{"compound": "Mo at the Σ5 (210)[001] symmetric tilt grain boundary in fcc Rh", "system": "1.24 solute atoms per nm²", "method": "r2SCAN", "remark": "this method missed its lab check", "segregation energy from its most stable site in bulk Rh (negative if bound) (most stable site) [eV]": -0.07}